Calculated properties

At the optPBE-vdW level, MnPbSr₂Te₄ [P2/m, monoclinic] shows a m_h* (harmonic average over directions) of 0.385 m₀ and a largest on-site spin moment of 4.339 Bohr magnetons.
At the r²SCAN level, KLu2NbO6 [C2/m] (remark: doubtful) shows a m_h* (harmonic average over directions) of 1.966 m₀.